H-saturated Si(001)-(2×1) surface, reaction Si2Cl6(g) + H* → SiCl3* + SiHCl3(g) (exchange with a surface group; the two bonds swap partners) at a surface Ge atom next to Si, slab area 2.36 nm² per cell by HSE06-D3(BJ)//r2SCAN+rVV10 (remark: not checked against measurements) -> adsorption energy before reaction (negative if bound) -0.68 eV, reaction energy (from the separated reactants to the separated products) -0.79 eV, reaction energy (from the separated reactants to the adsorbed products, before desorption) -1.22 eV, desorption energy of the gaseous product 0.43 eV
bare Ge(100), with buckled dimers (p(2×2)), etch step PF3(g) → F (on 1 Ge) + PF2 (on 1 Ge) (PF3 breaking its P-F bond), 1.28 nm² cell by r2SCAN+rVV10 (remark: not checked against measurements) -> adsorption energy before reaction (negative if bound) -0.78 eV, reaction energy (from the separated reactants to the product) -0.59 eV